Simulation summary

DFT (PBE) gives Ba4F4ICl3 (I4mm) a V/N of 25.1 Å³/atom.